According to TASK, TaHfF6 (Fm-3m, #225) (cell parameters taken from HfVF6) (remark: doubtful: a missing or small moment may come from starting with too little spin, or none) has a mean density of states in a window of roughly ±0.2 eV centred on EF of 1.038 states/eV per atom.